Computed values

## α-cristobalite SiO2(101) with 4.9 single silanols per nm², surface O atom (bonded to Si, and to Ge of the adsorbate; 0.1 Å below the adsorbate-free surface's top heavy atom) beside the adsorbed product of the step Ge-O-H* + Hf(NMe2)4 → Ge-O-Hf(NMe2)3* + HNMe2 (earlier: GeCl4 binds at O-H and loses Cl as HCl, then H2O replaces the grafted group's Cl with OH, releasing HCl (three times)), coverage 0.61 per nm²
r2SCAN on r2SCAN+rVV10 geometries results
remark: the product may have lower forms
ground-state q_Bader(O): -1.48 e
Q_Bader of O (final state, incl. core-hole charge): -0.83 e

## bare, unpassivated (0001) surface of the α polymorph of Al2O3, surface O atom (bonded to 3 Al, and to Mg of the adsorbate; 0.1 Å below the adsorbate-free surface's top heavy atom; one of 3 alike) beside intact adsorbed MgCp2, 0.73 nm⁻² coverage
r2SCAN on r2SCAN+rVV10 geometries results
remark: partly dissociated, with a bond stretched by over 18%
ground-state q_Bader(O): -1.68 e
Q_Bader of O (final state, incl. core-hole charge): -0.96 e
spread of the O 1s initial-state shifts across like atoms (highest minus lowest): 0.06 eV

## am-HfO2 with a surface OH concentration of 6.7 per nm², O atom (bonded to C, and to Hf of the surface; accepting an H bond from O) of intact adsorbed acetylacetone (enol), 0.84 nm⁻² coverage
r2SCAN on r2SCAN+rVV10 geometries results
remark: one small patch, and a learned potential made the glass
ground-state q_Bader(O): -1.24 e
Q_Bader of O (final state, incl. core-hole charge): -0.75 e
number of electrons gained by the adsorbate on core-hole formation from Bader analysis, which overestimates the charge transfer: 0.13

## InGaZnO4 [P2/m], Ga interstitial, row-ordered Ga/Zn, charge state +1, at the In site coordinated by 6 O (2.15–2.21 Å)
DFT (r2SCAN) results
remark: metastable, as the same atoms form a lower defect
Bader atomic charge at a single O site (distance to defect centre: 3.1 Å): -1.33 e
Bader atomic charge at a single O site (distance to defect centre: 3.3 Å): -1.32 e
Bader atomic charge at a single Zn site (distance to defect centre: 3.8 Å): 1.32 e
q_Bader(Ga) averaged over 2 atoms 3.8 Å from the defect center: 1.91 e
Bader atomic charge at a single Zn site (distance to defect centre: 3.9 Å): 1.31 e
q_Bader(Ga) averaged over 2 atoms 3.9 Å from the defect center: 1.91 e

## hydroxylated (-111) surface of monoclinic ZrO2 with 4.5 bridging OH groups per nm², O atom (in C5H6OZr; bonded to H and Zr, and to Zr of the surface) of the adsorbed product of the step (O)2Zr(C5H5)(NMe2)* + H2O → (O)2Zr(C5H5)(OH)* + HNMe2 (earlier: ZrCp(NMe2)3 binds at O-H and loses NMe2 as HNMe2, then the grafted group loses NMe2 as HNMe2 to another O-H), 0.75 nm⁻² coverage
r2SCAN on r2SCAN+rVV10 geometries results
remark: the product may have lower forms
ground-state q_Bader(O): -1.32 e
Q_Bader of O (final state, incl. core-hole charge): -0.84 e
number of electrons gained by the adsorbate on core-hole formation from Bader analysis, which overestimates the charge transfer: 0.25